amorphous SiO2 bearing 4.1 fluorine atoms per square nanometer, reaction F* + MoOCl4 → MoOFCl4* (bound by one of its O in the place of that F), surface cell area 1.45 nm² by optB88-vdW//r²SCAN+rVV10 (remark: not checked against measurements; one patch of a glass that a learned potential made; the slab has a lower form) → ΔE, separated reactants → adsorbed products -0.12 eV